crystal & symmetry & system & functional & calculated smallest direct gap [eV] & lab value \\
\hline
rock-salt LiCl & Fm-3m & (001) surface, 12.8 Å film & PBE & 5.964 & bulk LiCl (rock salt, Fm-3m): band gap = 9.4 eV (mostly low-temperature values) \\